DFT results

a free-standing (011) film of 12 cation layers cut from polar orthorhombic (Pca21) Hf0.5Zr0.5O2, polar axis c, Hf and Zr in alternate planes, with 3 H2O taken up on each face and 1 × (H⁺ taken off on the positive face and H⁺ added on the negative face) per 37 Å² cell
functional: r²SCAN+rVV10
remark: not checked against measurements; some molecules are loosely bound and turn easily; sensitive to the arrangement of H; the k-mesh can miss a band edge
ionisation energy (polarization's positive face): 6.45 eV
ionisation energy (polarization's negative face): 6.42 eV
electron affinity (polarization's positive face): 2.05 eV
electron affinity (polarization's negative face): 2.02 eV
calculated band gap (counting any surface states): 4.4 eV

unsupported (112) nanosheet comprising 8 cationic layers of t-ZrO2 (P42/nmc), indexed using lattice parameters 3.6, 3.6 and 5.2 Å, applied biaxial strain of -1.5%, nothing adsorbed
functional: one-shot HSE06 on r²SCAN+rVV10 orbitals and geometries
remark: this method missed its lab check; the k-mesh can miss a band edge
ionisation energy (from the bulk band edge, mean of both faces): 7.85 eV

free-standing (010) slab of monoclinic (P21/c) HfO2 with 6 cation layers, 2 HCl adsorbed on each surface per 26 Å² cell
functional: r²SCAN+rVV10
remark: the same calculation in HSE06 missed its lab check; sensitive to the arrangement of H; the k-mesh can miss a band edge
ionisation energy (from the bulk band edge, mean of both faces): 8.44 eV

unsupported AlN(100) film (NaCl structure, Fm-3m, 4 cation layers), adsorbate-free
functional: HSE06 on r²SCAN+rVV10 geometries
remark: not checked against measurements; the k-mesh can miss a band edge
ionisation energy (mean of both faces): 5.44 eV
electron affinity (mean of both faces): 1.08 eV
calculated band gap (counting any surface states): 4.4 eV

C2/m β-Ga2O3 as a free-standing (001) film of 3 cation layers, indices defined for lattice constants 12.2, 3.0, 5.8 Å, nothing adsorbed
functional: HSE06 on r²SCAN+rVV10 geometries
remark: this method missed its lab check; it may have no barrier to the lower form; only metastable; the k-mesh can miss a band edge
ionisation energy (from the bulk band edge, face with the higher vacuum level): 9.14 eV
ionisation energy (from the bulk band edge, face with the lower vacuum level): 9.01 eV

free-standing (0001) film of 4 cation layers cut from layered hexagonal (P63/mmc) ZnO, indices defined for lattice constants 3.4, 3.4, 4.4 Å, nothing adsorbed
functional: r²SCAN+rVV10
remark: not checked against measurements; the k-mesh can miss a band edge
ionisation energy (mean of both faces): 5.78 eV
electron affinity (mean of both faces): 4.09 eV
calculated band gap (counting any surface states): 1.7 eV

freestanding Al2O3 thin film with (100) surfaces and 5 cation layers derived from the bulk θ structure (C2/m), indices defined for lattice constants 11.8, 2.9, 5.6 Å, nothing adsorbed
functional: HSE06 on r²SCAN+rVV10 geometries
remark: this method missed its lab check; the k-mesh can miss a band edge
ionisation energy (from the bulk band edge, face with the higher vacuum level): 10.48 eV
ionisation energy (from the bulk band edge, face with the lower vacuum level): 7.81 eV

unsupported (101) thin film of I41/amd anatase TiO2 with a thickness of 4 metal-atom layers, 2×1 surface unit cell, area 39 Å², HF adsorbed on both sides, 4 on each
functional: r²SCAN+rVV10
remark: the same calculation in HSE06 missed its lab check; some molecules are loosely bound and turn easily; sensitive to the arrangement of H; the k-mesh can miss a band edge
ionisation energy (from the bulk band edge, face with the higher vacuum level): 8.80 eV
ionisation energy (from the bulk band edge, face with the lower vacuum level): 8.34 eV

unsupported MgO(100) film (NaCl structure, Fm-3m, 8 cation layers), 2×2 cell, with 1 × (3 O replaced by 2 N) on each face per 35 Å² cell
functional: r²SCAN+rVV10
remark: the same calculation in HSE06 missed its lab check; the k-mesh can miss a band edge
ionisation energy (from the bulk band edge, mean of both faces): 6.62 eV